First-principles data

Crystal & Case & Theory & Remark & log10 of the reverse rate constant in s⁻¹ at 300 °C, per site at unit coverages \\
\hline
the reaction HCOOH* + O* → HCOO* + OH* on Mo(110) precovered with 10.7 O per nm² & 1.12 nm² cell & harmonic transition-state theory on optB88-vdW//rev-vdW-DF2 & the same calculation in rev-vdW-DF2 missed its lab check on clean surfaces' barriers; the layer has a lower arrangement that the search missed & 6.7 \\